Relaxed structures from a DFT study of Al on Si's site next to C on Si's site in Si3N4 (P63/m)

They can include metastable forms and reference structures, such as a clean host or a free molecule. Learned potentials proposed many of the starting structures, and made any amorphous part.

A periodic cell (AlCN96Si70, charge -3), relaxed in HSE06:
168
Lattice="0 -13.173 0 11.4082 -6.5865 0 -3.8027 6.5865 11.6245" pbc="T T T"
N 8.6 -15.337 0.725
Si 5.374 -14.693 0.716
Si 10.004 -14.313 0.721
Al 2.407 -14.108 0.653
N 5.213 -12.955 0.722
N 8.974 -11.193 0.731
Si 7.377 -10.509 0.736
N 4.804 -8.825 0.687
N 7.589 -8.79 0.73
N -0.043 -8.748 0.729
Si 1.567 -8.139 0.724
Si 9.187 -8.11 0.732
Si 6.189 -7.774 0.714
N 1.396 -6.385 0.723
N 8.999 -6.384 0.745
N 5.153 -4.635 0.726
Si 3.58 -3.851 0.716
N 3.825 -2.181 0.689
N 0.971 -2.145 0.705
Si -0.172 -10.499 0.791
N 1.345 -11.048 0.913
Si 0.225 -2.646 2.147
N 10.316 -17.541 2.232
Si 7.803 -15.854 2.174
N 6.229 -15.133 2.18
N 9.97 -13.36 2.173
Si 5.158 -12.011 2.185
Si 2.177 -11.595 2.194
Si 9.818 -11.632 2.193
N 3.814 -10.954 2.214
N 6.593 -11.009 2.2
Si 4.002 -9.263 2.166
N 10.016 -8.563 2.187
N 2.449 -8.501 2.181
N 6.164 -6.813 2.169
Si 1.379 -5.423 2.167
Si 8.969 -5.422 2.196
Si 5.984 -5.081 2.17
N 0.001 -4.378 2.175
N 2.779 -4.396 2.173
N 7.571 -4.4 2.179
N 2.428 -13.283 2.284
N 8.614 -15.347 3.626
Si 5.389 -14.682 3.629
Si 10.022 -14.323 3.612
Si -0.201 -10.496 3.642
N -0.002 -8.769 3.624
N 4.823 -8.761 3.628
N 7.601 -8.788 3.642
Si 1.594 -8.099 3.624
Si 9.193 -8.112 3.637
Si 6.221 -7.752 3.63
N 1.412 -6.37 3.628
N 8.993 -6.389 3.642
N 5.16 -4.63 3.631
Si 3.581 -3.892 3.623
N 1.023 -2.158 3.623
N 3.802 -2.184 3.645
Si 2.425 -1.11 3.624
N 5.239 -12.958 3.65
N 1.383 -11.157 3.721
N 8.991 -11.194 3.656
Si 7.402 -10.51 3.657
Si 5.209 -12.01 5.105
Si 2.224 -11.651 5.113
N 3.823 -10.976 5.116
N 6.62 -11.004 5.128
Si 4.02 -9.263 5.08
N 2.442 -8.548 5.077
N -1.408 -6.796 5.059
N 6.198 -6.801 5.086
Si 1.384 -5.425 5.079
Si 8.987 -5.433 5.089
Si -1.584 -5.062 5.134
Si 6.01 -5.076 5.076
N 0.013 -4.385 5.059
N 2.789 -4.399 5.086
N 7.598 -4.4 5.07
Si 0.225 -2.668 5.069
Si 7.808 -2.684 5.073
N -1.367 -1.962 5.085
N 6.228 -1.972 5.085
N 2.421 -0.198 5.116
N -1.021 2.169 5.102
N 8.619 -15.379 6.517
Si -0.198 -10.512 6.544
N 0.01 -8.8 6.503
N 4.828 -8.761 6.537
Si 1.597 -8.113 6.527
Si 9.206 -8.113 6.543
Si -1.386 -7.766 6.492
Si 6.241 -7.757 6.541
N 1.442 -6.388 6.523
N 9.002 -6.384 6.539
N 5.186 -4.618 6.531
Si 3.605 -3.902 6.534
N 3.816 -2.189 6.548
N 1.028 -2.141 6.52
Si 5.405 -1.512 6.544
Si 2.434 -1.145 6.545
N 5.241 -12.96 6.562
N 1.391 -11.209 6.575
N 9.048 -11.217 6.599
Si 7.475 -10.537 6.598
N 7.62 -8.795 6.552
N -1.411 -6.852 7.905
N 0.091 -4.355 7.872
Si 5.231 -12.006 8.021
N 3.827 -10.984 8.007
Si 4.022 -9.267 7.989
N 2.433 -8.576 7.977
N 6.19 -6.793 7.989
Si 1.415 -5.424 7.974
Si 6.012 -5.067 7.992
N 2.826 -4.416 7.985
N 7.602 -4.393 7.983
Si 0.226 -2.665 7.968
Si 7.825 -2.673 7.994
N 6.232 -1.971 7.997
N -1.352 -1.938 7.988
N 2.404 -0.21 8.01
Si -2.425 1.151 7.994
Si 2.23 1.515 8.015
N -1.015 2.161 7.992
N 6.64 -11.007 8.053
Si -1.444 -5.129 8.187
N 0.008 -8.797 9.41
N 4.817 -8.759 9.442
Si 1.592 -8.116 9.432
Si -1.367 -7.715 9.394
Si 6.224 -7.743 9.448
N 1.46 -6.394 9.412
N 5.176 -4.609 9.445
N 1.004 -2.181 9.443
N 3.792 -2.195 9.449
Si -2.213 -1.529 9.445
N -2.407 0.206 9.442
Si -0.212 2.674 9.448
N -2.776 4.403 9.438
Si 7.462 -10.511 9.545
N 7.599 -8.77 9.454
N -2.359 -4.516 9.504
Si 3.585 -3.912 9.454
Si 5.386 -1.518 9.451
Si 2.399 -1.168 9.455
N 5.218 0.207 9.466
N 1.377 1.96 9.456
C -1.175 -5.28 10.065
N -1.383 -6.593 10.676
N -0.085 -4.476 10.738
Si 5.196 -12.007 10.922
N 3.794 -10.983 10.906
Si 4.008 -9.264 10.896
N 2.436 -8.55 10.886
N 6.161 -6.778 10.891
Si 1.337 -5.446 10.869
Si 6.013 -5.053 10.902
N 2.76 -4.414 10.902
N 7.601 -4.389 10.885
Si 0.137 -2.768 10.863
Si 7.819 -2.659 10.906
N 6.206 -1.983 10.895
N -1.376 -1.938 10.893
N 2.38 -0.215 10.904
Si -2.427 1.154 10.9
Si 2.202 1.512 10.912
N -1.023 2.173 10.893
N 6.57 -10.979 10.952

A periodic cell (AlCN96Si70, charge -1), relaxed in HSE06:
168
Lattice="0 -13.173 0 11.4082 -6.5865 0 -3.8027 6.5865 11.6245" pbc="T T T"
N 8.642 -15.342 0.723
C 5.394 -14.703 0.725
Al 2.548 -14.289 0.722
Si 10.042 -14.325 0.723
N 5.211 -13.148 0.725
N 1.392 -11.195 0.725
N 9.003 -11.193 0.723
Si -0.193 -10.502 0.724
Si 7.404 -10.517 0.724
N 0.013 -8.78 0.727
N 4.831 -8.757 0.734
N 7.614 -8.796 0.725
Si 1.609 -8.109 0.734
Si 9.208 -8.106 0.718
Si 6.239 -7.747 0.732
N 1.442 -6.379 0.73
N 9.005 -6.373 0.722
N 5.198 -4.686 0.73
Si 3.694 -3.84 0.729
N 1.04 -2.21 0.72
N 4.086 -2.157 0.725
N 6.166 -15.074 2.008
Si 7.76 -15.808 2.126
N 10.397 -17.584 2.179
N 10.005 -13.372 2.168
Si 5.182 -12.094 2.152
Si 2.223 -11.649 2.196
Si 9.84 -11.644 2.174
N 3.834 -10.993 2.157
N 6.589 -11.043 2.161
Si 4.029 -9.279 2.184
N 2.438 -8.569 2.193
N 10.041 -8.555 2.174
N 6.219 -6.804 2.193
Si 1.418 -5.411 2.173
Si 8.983 -5.416 2.177
Si 6.022 -5.081 2.183
N 0.021 -4.393 2.191
N 2.815 -4.371 2.159
N 7.599 -4.367 2.178
Si 0.239 -2.665 2.154
N 2.417 -13.323 2.275
Si 5.365 -14.693 3.545
N 8.571 -15.318 3.593
Si 10.003 -14.323 3.612
N 5.221 -12.976 3.631
N 1.385 -11.155 3.649
N 8.986 -11.204 3.622
Si -0.208 -10.488 3.634
Si 7.391 -10.518 3.615
N -0.016 -8.769 3.632
N 4.822 -8.768 3.646
N 7.607 -8.798 3.627
Si 1.59 -8.107 3.643
Si 9.201 -8.112 3.622
Si 6.231 -7.754 3.641
N 1.439 -6.376 3.628
N 9.008 -6.38 3.629
N 5.178 -4.617 3.63
Si 3.592 -3.9 3.629
N 1.015 -2.175 3.64
N 3.785 -2.19 3.636
Si 2.408 -1.131 3.644
N 6.206 -1.982 5.024
Si 5.182 -12.023 5.073
Si 2.206 -11.65 5.093
N 3.802 -10.98 5.087
N 6.586 -11.003 5.076
Si 4.006 -9.263 5.099
N 2.42 -8.557 5.11
N -1.422 -6.793 5.066
N 6.192 -6.797 5.092
Si 1.386 -5.436 5.087
Si 8.984 -5.433 5.085
Si -1.592 -5.066 5.077
Si 6.011 -5.069 5.084
N 0.001 -4.398 5.092
N 2.787 -4.413 5.086
N 7.602 -4.394 5.077
Si 0.21 -2.678 5.082
Si 7.794 -2.674 5.054
N -1.379 -1.972 5.085
N 2.378 -0.201 5.117
N -1.022 2.178 5.085
N 8.606 -15.351 6.509
N 5.216 -12.972 6.527
N 1.372 -11.197 6.55
N 8.979 -11.194 6.526
Si -0.215 -10.497 6.543
Si 7.392 -10.498 6.53
N -0.012 -8.781 6.538
N 7.598 -8.781 6.538
Si 9.194 -8.108 6.539
Si -1.397 -7.743 6.516
Si 6.214 -7.744 6.548
N 1.412 -6.386 6.546
N 9.015 -6.381 6.541
N 5.176 -4.618 6.538
Si 3.588 -3.913 6.542
N 1.011 -2.183 6.546
N 3.794 -2.198 6.539
Si 5.387 -1.527 6.501
Si 2.411 -1.157 6.55
N 4.805 -8.759 6.56
Si 1.582 -8.113 6.574
Si 5.183 -12.022 7.984
N 3.802 -10.981 7.993
N 6.583 -10.994 7.986
Si 3.992 -9.26 8.017
N 2.404 -8.569 8.05
N -1.429 -6.789 7.952
N 6.186 -6.793 7.998
Si 1.379 -5.438 8
Si -1.597 -5.065 7.983
Si 6.014 -5.066 7.992
N -0.001 -4.396 7.998
N 2.785 -4.42 7.996
N 7.605 -4.396 7.982
Si 0.206 -2.68 7.999
Si 7.812 -2.675 7.978
N -1.379 -1.968 7.995
N 6.222 -1.974 7.965
N 2.39 -0.21 8.004
Si -2.418 1.155 7.999
Si 2.208 1.518 8
N -1.018 2.177 7.997
Si 7.397 -10.488 9.439
N -0.018 -8.775 9.44
N 7.59 -8.768 9.445
Si -1.397 -7.718 9.424
N 1.418 -6.391 9.444
N -2.418 -4.568 9.427
N 5.183 -4.619 9.447
N 1.022 -2.185 9.45
N 3.805 -2.213 9.447
Si 5.398 -1.527 9.434
Si 2.429 -1.168 9.449
N 5.208 0.205 9.44
N -2.791 4.413 9.423
N 4.769 -8.731 9.478
Si 1.563 -8.107 9.53
Si 6.201 -7.736 9.457
Si 3.588 -3.933 9.457
Si -2.212 -1.519 9.454
N -2.365 0.213 9.458
N 1.376 1.972 9.454
Si -0.21 2.688 9.453
N -1.387 -6.736 10.794
Si 5.18 -12.003 10.892
N 3.797 -10.954 10.894
N 6.594 -10.997 10.893
Si 3.958 -9.222 10.945
N 6.203 -6.785 10.901
Si 1.379 -5.508 10.923
Si -1.58 -5.063 10.879
Si 6.038 -5.058 10.896
N 2.787 -4.458 10.912
N 0.031 -4.408 10.926
N 7.626 -4.392 10.883
Si 0.227 -2.693 10.909
N -1.364 -1.983 10.901
N 6.238 -1.969 10.886
N 2.416 -0.218 10.897
Si -2.385 1.177 10.912
Si 2.22 1.506 10.9
N -0.988 2.216 10.924
Si -3.564 3.923 10.91
N 2.364 -8.488 11.067

A periodic cell (AlCN96Si70, charge +1, net moment 2 μB), relaxed in HSE06:
168
Lattice="0 -13.173 0 11.4082 -6.5865 0 -3.8027 6.5865 11.6245" pbc="T T T"
Si 5.404 -14.688 0.732
Si 10.018 -14.349 0.747
N 5.224 -12.964 0.726
N 1.374 -11.214 0.722
N 8.988 -11.21 0.709
Si -0.21 -10.51 0.728
Si 7.396 -10.49 0.725
N -0.003 -8.792 0.729
N 4.816 -8.758 0.73
N 7.592 -8.779 0.738
Si 1.592 -8.127 0.728
Si 9.184 -8.095 0.724
Si 6.219 -7.74 0.732
N 1.422 -6.392 0.719
N 8.995 -6.367 0.742
N 5.175 -4.616 0.735
Si 3.592 -3.894 0.733
N 1.062 -2.183 0.729
N 3.82 -2.186 0.721
Si 2.419 -1.163 0.718
N 8.616 -15.366 0.762
N 0.005 -4.392 2.109
Si 0.224 -2.657 2.136
N 10.386 -17.58 2.185
Si 7.813 -15.848 2.23
N 6.235 -15.136 2.191
N 2.417 -13.37 2.17
N 9.987 -13.387 2.192
Si 5.187 -12.011 2.177
Si 2.217 -11.653 2.176
Si 9.821 -11.656 2.167
N 3.807 -10.97 2.181
N 6.596 -10.998 2.177
Si 4.014 -9.255 2.184
N 2.424 -8.559 2.185
N 10.034 -8.547 2.174
N 6.189 -6.787 2.186
Si 1.392 -5.429 2.169
Si 8.983 -5.426 2.194
Si 6.01 -5.064 2.194
N 2.801 -4.42 2.186
N 7.601 -4.387 2.236
Si 5.379 -14.683 3.622
N 5.214 -12.961 3.631
N 1.372 -11.204 3.631
N 8.99 -11.195 3.621
Si -0.209 -10.492 3.631
Si 7.401 -10.492 3.626
N -0.005 -8.776 3.638
N 4.818 -8.751 3.641
N 7.608 -8.774 3.639
Si 1.587 -8.102 3.631
Si 9.205 -8.103 3.628
Si 6.227 -7.736 3.636
N 1.41 -6.374 3.627
Si 3.6 -3.909 3.639
N 1.018 -2.176 3.617
N 3.799 -2.194 3.636
Si 2.417 -1.152 3.617
N 8.612 -15.348 3.715
Si 10.021 -14.328 3.651
N 9.007 -6.369 3.654
N 5.195 -4.605 3.661
Si 5.185 -12.009 5.078
Si 2.212 -11.653 5.08
N 3.802 -10.975 5.088
N 6.592 -10.995 5.08
Si 4.003 -9.259 5.085
N 2.414 -8.56 5.088
N -1.423 -6.784 5.096
N 6.209 -6.783 5.099
Si 1.388 -5.429 5.081
Si 9 -5.426 5.106
Si 6.025 -5.06 5.115
Si -1.588 -5.05 5.076
N 0.009 -4.39 5.071
N 2.792 -4.404 5.094
Si 0.224 -2.671 5.069
N -1.368 -1.982 5.078
N 6.205 -1.966 5.081
N 2.405 -0.204 5.079
N -1.026 2.2 5.093
N 7.622 -4.364 5.24
Si 7.774 -2.635 5.176
N 5.223 -12.958 6.539
N 1.371 -11.198 6.536
N 8.988 -11.179 6.529
Si -0.205 -10.492 6.535
Si 7.394 -10.499 6.533
N -0.032 -8.775 6.542
N 4.809 -8.764 6.541
N 7.606 -8.782 6.542
Si 1.58 -8.104 6.537
Si 9.21 -8.141 6.53
Si 6.218 -7.764 6.53
N 1.414 -6.381 6.533
N 9.068 -6.406 6.54
Si 3.583 -3.897 6.547
N 1.041 -2.169 6.525
Si 5.411 -1.496 6.521
Si 2.438 -1.142 6.534
Si -1.364 -7.684 6.564
N 5.178 -4.608 6.565
N 3.836 -2.184 6.57
N 8.465 -15.141 6.714
C 7.8 -1.941 7.946
Si 5.176 -12.001 7.988
N 3.793 -10.973 7.988
N 6.587 -10.997 7.985
Si 3.998 -9.261 7.997
N 2.408 -8.563 7.993
N 6.137 -6.841 8.006
N -1.309 -6.706 7.964
Si 1.38 -5.435 7.989
Si 5.889 -5.144 8.025
Si -1.566 -5 7.979
N 0.028 -4.365 7.985
N 2.776 -4.404 7.989
Si 0.245 -2.663 7.985
N -1.365 -2.012 7.982
N 6.414 -1.902 7.969
N 2.393 -0.196 7.988
Si -2.292 1.055 8.012
Si 2.206 1.526 7.992
N -1.018 2.188 7.991
N 7.576 -4.721 8.24
N -2.916 4.64 9.108
Si 7.391 -10.514 9.443
N -0.027 -8.775 9.434
N 7.607 -8.797 9.443
Si -1.367 -7.689 9.367
N 1.417 -6.382 9.445
N -2.423 -4.607 9.434
Si 3.558 -3.891 9.448
N 3.826 -2.184 9.385
Si -2.189 -1.593 9.449
Si 2.434 -1.144 9.44
N 5.212 0.219 9.429
N 1.371 1.973 9.45
Si -0.204 2.684 9.45
N 4.809 -8.788 9.458
Si 1.583 -8.106 9.452
Si 6.212 -7.789 9.469
N 5.117 -4.642 9.457
N 1.034 -2.171 9.45
Si 5.41 -1.495 9.468
N -2.267 0.133 9.455
N 7.609 -4.483 10.695
Al 7.817 -2.617 10.775
Si 5.18 -12.022 10.906
N 3.798 -10.984 10.912
N 6.588 -11.008 10.897
Si 4.005 -9.272 10.923
N 2.425 -8.559 10.9
N -1.439 -6.812 10.86
N 6.17 -6.831 10.907
Si 1.383 -5.434 10.899
Si -1.598 -5.077 10.89
Si 5.984 -5.112 10.878
N -0.002 -4.407 10.892
N 2.765 -4.385 10.901
Si 0.224 -2.692 10.903
N -1.374 -2.02 10.91
N 6.156 -1.938 10.899
N 2.399 -0.207 10.898
Si -2.376 1.108 10.88
Si 2.208 1.517 10.908
N -1.031 2.2 10.894

A periodic cell (AlCN96Si70, charge -1), relaxed in HSE06:
168
Lattice="0 -13.173 0 11.4082 -6.5865 0 -3.8027 6.5865 11.6245" pbc="T T T"
Si 5.402 -14.692 0.731
Si 10.019 -14.342 0.734
N 5.226 -12.965 0.724
N 1.374 -11.219 0.722
N 8.979 -11.22 0.721
Si -0.211 -10.508 0.728
Si 7.405 -10.501 0.722
N -0.001 -8.793 0.734
N 4.814 -8.761 0.728
N 7.594 -8.785 0.737
Si 1.594 -8.12 0.726
Si 9.191 -8.102 0.719
Si 6.222 -7.746 0.731
N 1.439 -6.4 0.733
N 8.996 -6.372 0.74
N 5.17 -4.622 0.731
Si 3.581 -3.902 0.722
N 1.058 -2.173 0.742
N 3.819 -2.189 0.726
Si 2.415 -1.168 0.72
N 8.617 -15.369 0.76
Si 0.226 -2.667 2.142
N 10.385 -17.583 2.185
Si 7.816 -15.853 2.227
N 6.236 -15.138 2.191
N 2.423 -13.37 2.175
N 9.992 -13.388 2.19
Si 5.186 -12.015 2.176
Si 2.215 -11.656 2.178
Si 9.823 -11.654 2.17
N 3.806 -10.975 2.179
N 6.588 -10.997 2.178
Si 4.013 -9.26 2.183
N 2.423 -8.573 2.187
N 10.033 -8.556 2.174
N 6.188 -6.793 2.185
Si 1.385 -5.433 2.171
Si 8.98 -5.432 2.192
Si 6.006 -5.068 2.19
N 0.005 -4.394 2.186
N 2.793 -4.416 2.184
N 7.598 -4.392 2.205
Si 5.383 -14.689 3.628
Si 10.02 -14.329 3.647
N 5.215 -12.965 3.631
N 1.369 -11.21 3.632
N 8.981 -11.207 3.628
Si -0.216 -10.496 3.639
Si 7.399 -10.495 3.628
N -0.005 -8.78 3.637
N 4.817 -8.757 3.639
N 7.607 -8.78 3.635
Si 1.587 -8.106 3.632
Si 9.205 -8.108 3.628
Si 6.227 -7.738 3.642
N 1.418 -6.381 3.634
N 9.014 -6.379 3.644
N 5.183 -4.614 3.648
Si 3.595 -3.915 3.636
N 1.016 -2.171 3.627
N 3.799 -2.196 3.636
Si 2.417 -1.155 3.622
N 8.613 -15.344 3.707
Si 5.184 -12.013 5.08
Si 2.209 -11.657 5.084
N 3.799 -10.98 5.079
N 6.589 -10.998 5.082
Si 4.005 -9.263 5.088
N 2.413 -8.567 5.09
N -1.421 -6.791 5.097
N 6.199 -6.789 5.095
Si 1.39 -5.43 5.086
Si 8.986 -5.435 5.107
Si -1.59 -5.057 5.082
Si 6.021 -5.059 5.114
N 0.006 -4.394 5.09
N 2.787 -4.401 5.093
N 7.615 -4.371 5.109
Si 0.218 -2.674 5.076
N -1.374 -1.99 5.079
N 6.212 -1.962 5.082
N 2.407 -0.208 5.083
N -1.03 2.195 5.092
Si 7.778 -2.66 5.175
N 5.215 -12.959 6.537
N 1.373 -11.2 6.535
N 8.982 -11.189 6.533
Si 7.394 -10.489 6.535
N -0.035 -8.783 6.538
N 4.81 -8.777 6.537
N 7.604 -8.78 6.536
Si 1.571 -8.111 6.539
Si 9.204 -8.108 6.535
N 1.417 -6.384 6.537
N 9.063 -6.398 6.532
Si 3.612 -3.919 6.548
N 1.036 -2.167 6.53
Si 5.42 -1.504 6.53
Si 2.442 -1.153 6.538
Si -0.222 -10.512 6.554
Si -1.379 -7.702 6.566
Si 6.213 -7.745 6.552
N 5.182 -4.616 6.552
N 3.839 -2.191 6.567
N 8.467 -15.157 6.706
Si 5.177 -12.003 7.988
N 3.791 -10.976 7.985
N 6.587 -10.998 7.987
Si 4 -9.261 7.997
N 2.405 -8.567 7.994
N 6.12 -6.837 8.002
N -1.31 -6.716 7.965
Si 1.39 -5.431 7.991
Si 6.084 -5.073 8.003
Si -1.566 -5.011 7.982
N 7.604 -4.479 7.976
N 0.028 -4.367 7.991
N 2.787 -4.409 7.991
Si 0.23 -2.657 7.989
N -1.373 -2.003 7.985
C 7.801 -2.019 7.953
N 6.414 -1.871 7.971
N 2.398 -0.203 7.99
Si -2.467 1.17 7.998
Si 2.202 1.52 7.993
N -1.008 2.157 7.993
N -2.915 4.626 9.119
Si 7.394 -10.5 9.444
N -0.031 -8.785 9.438
N 7.604 -8.791 9.446
Si 6.206 -7.761 9.447
Si -1.384 -7.709 9.367
N 1.417 -6.385 9.445
N -2.426 -4.616 9.436
N 5.179 -4.631 9.444
Si 3.619 -3.92 9.437
N 3.836 -2.194 9.386
Si -2.204 -1.532 9.442
Si 2.444 -1.159 9.44
N -2.325 0.173 9.445
N 5.205 0.219 9.43
Si -0.224 2.659 9.437
N 4.81 -8.798 9.458
Si 1.573 -8.114 9.452
N 1.032 -2.169 9.45
Si 5.426 -1.502 9.462
N 1.374 1.971 9.451
Al 7.817 -2.68 10.781
Si 5.18 -12.025 10.903
N 3.797 -10.987 10.91
N 6.589 -11.01 10.898
Si 4.008 -9.274 10.918
N 2.425 -8.562 10.9
N -1.433 -6.816 10.862
N 6.156 -6.831 10.905
Si 1.393 -5.43 10.894
Si -1.595 -5.083 10.888
Si 6.031 -5.09 10.884
N 7.606 -4.483 10.89
N 0.001 -4.406 10.895
N 2.784 -4.395 10.891
Si 0.212 -2.685 10.898
N -1.379 -2.007 10.901
N 6.17 -1.927 10.899
N 2.403 -0.213 10.898
Si -2.43 1.127 10.885
Si 2.207 1.513 10.904
N -1.035 2.192 10.893

A periodic cell (AlCN96Si70, net moment 1 μB), relaxed in HSE06:
168
Lattice="0 -13.173 0 11.4082 -6.5865 0 -3.8027 6.5865 11.6245" pbc="T T T"
N 8.645 -15.338 0.723
C 5.473 -14.642 0.724
Al 2.462 -14.252 0.721
Si 10.048 -14.321 0.724
N 5.238 -13.14 0.724
N 1.392 -11.19 0.725
N 9.001 -11.194 0.723
Si -0.196 -10.501 0.725
Si 7.407 -10.512 0.723
N 0.012 -8.78 0.729
N 4.831 -8.752 0.734
N 7.615 -8.794 0.722
Si 1.609 -8.116 0.734
Si 9.207 -8.105 0.717
Si 6.242 -7.749 0.731
N 1.437 -6.384 0.73
N 9.006 -6.372 0.722
N 5.208 -4.691 0.728
Si 3.678 -3.949 0.728
N 1.029 -2.221 0.718
N 4.091 -2.148 0.725
N 6.168 -15.062 1.991
Si 7.776 -15.815 2.124
N 10.397 -17.581 2.18
N 10.008 -13.372 2.17
Si 5.189 -12.077 2.158
Si 2.224 -11.633 2.196
Si 9.833 -11.646 2.176
N 3.837 -10.99 2.153
N 6.593 -11.037 2.162
Si 4.031 -9.272 2.185
N 2.436 -8.572 2.195
N 10.039 -8.554 2.173
N 6.22 -6.807 2.193
Si 1.398 -5.426 2.175
Si 8.988 -5.419 2.178
Si 6.034 -5.09 2.189
N 0.016 -4.396 2.191
N 2.813 -4.39 2.158
N 7.6 -4.367 2.175
Si 0.227 -2.671 2.158
N 2.415 -13.313 2.271
Si 5.373 -14.677 3.543
N 3.788 -2.191 3.537
N 8.565 -15.312 3.589
Si 10.004 -14.321 3.614
N 5.222 -12.97 3.628
N 1.385 -11.154 3.648
N 8.985 -11.205 3.624
Si -0.209 -10.488 3.636
Si 7.394 -10.514 3.619
N -0.018 -8.77 3.639
N 4.821 -8.766 3.648
N 7.608 -8.796 3.627
Si 1.589 -8.112 3.646
Si 9.2 -8.109 3.624
Si 6.231 -7.756 3.644
N 1.438 -6.379 3.629
N 9.009 -6.378 3.629
N 5.184 -4.615 3.627
Si 3.598 -3.913 3.626
N 1.016 -2.18 3.636
Si 2.396 -1.127 3.635
N 6.199 -1.983 5.014
Si 5.184 -12.017 5.077
Si 2.208 -11.65 5.09
N 3.803 -10.979 5.086
N 6.587 -11 5.077
Si 4.005 -9.262 5.101
N 2.416 -8.56 5.114
N -1.419 -6.794 5.069
N 6.192 -6.797 5.093
Si 1.386 -5.435 5.086
Si 8.986 -5.431 5.086
Si -1.592 -5.067 5.079
Si 6.014 -5.071 5.087
N 0.002 -4.398 5.09
N 2.788 -4.407 5.078
N 7.602 -4.392 5.074
Si 0.208 -2.678 5.083
Si 7.792 -2.674 5.052
N -1.378 -1.97 5.084
N 2.385 -0.205 5.107
N -1.023 2.183 5.088
N 8.602 -15.347 6.506
N 5.217 -12.97 6.526
N 1.372 -11.202 6.548
N 8.979 -11.198 6.529
Si -0.213 -10.498 6.544
Si 7.394 -10.497 6.531
N 7.599 -8.78 6.538
Si 9.194 -8.106 6.539
Si -1.399 -7.743 6.519
Si 6.214 -7.744 6.55
N 1.417 -6.383 6.545
N 9.019 -6.378 6.542
N 5.177 -4.616 6.537
Si 3.591 -3.914 6.537
N 1.012 -2.182 6.544
N 3.795 -2.197 6.508
Si 5.387 -1.523 6.497
Si 2.41 -1.158 6.544
N -0.012 -8.781 6.566
N 4.801 -8.756 6.563
Si 1.582 -8.11 6.577
Si 5.185 -12.021 7.984
N 3.802 -10.98 7.994
N 6.583 -10.992 7.987
Si 3.991 -9.26 8.018
N -1.421 -6.793 7.96
N 6.186 -6.792 7.999
Si 1.381 -5.431 7.995
Si -1.595 -5.064 7.984
Si 6.014 -5.066 7.992
N 0 -4.395 7.999
N 2.787 -4.416 7.991
N 7.606 -4.394 7.982
Si 0.205 -2.678 7.997
Si 7.809 -2.675 7.974
N -1.379 -1.969 7.994
N 6.22 -1.973 7.96
N 2.393 -0.211 7.998
Si -2.419 1.155 7.999
Si 2.212 1.515 7.995
N -1.017 2.184 8.004
N 2.396 -8.571 8.059
Si 7.396 -10.487 9.439
N 7.588 -8.768 9.447
Si -1.408 -7.713 9.431
N 1.421 -6.384 9.444
N -2.418 -4.566 9.427
N 5.182 -4.618 9.445
N 1.022 -2.183 9.448
N 3.806 -2.211 9.437
Si 5.397 -1.524 9.43
Si 2.429 -1.17 9.444
N 5.208 0.206 9.439
N -2.791 4.41 9.423
N -0.016 -8.777 9.537
N 4.763 -8.724 9.481
Si 1.57 -8.091 9.531
Si 6.202 -7.734 9.457
Si 3.591 -3.929 9.452
Si -2.213 -1.523 9.452
N -2.367 0.21 9.456
N 1.381 1.971 9.454
Si -0.205 2.674 9.454
N -1.388 -6.726 10.796
Si 5.186 -12.006 10.891
N 3.798 -10.953 10.896
N 6.594 -10.994 10.894
Si 3.973 -9.229 10.947
N 6.204 -6.784 10.902
Si 1.386 -5.491 10.915
Si 6.03 -5.059 10.895
Si -1.579 -5.047 10.878
N 2.79 -4.451 10.909
N 0.034 -4.404 10.929
N 7.621 -4.395 10.883
Si 0.229 -2.687 10.908
Si 7.831 -2.67 10.903
N -1.365 -1.985 10.901
N 6.235 -1.968 10.883
N 2.418 -0.221 10.894
Si -2.406 1.162 10.909
Si 2.232 1.496 10.892
N -0.99 2.197 10.923
N 2.365 -8.477 11.082
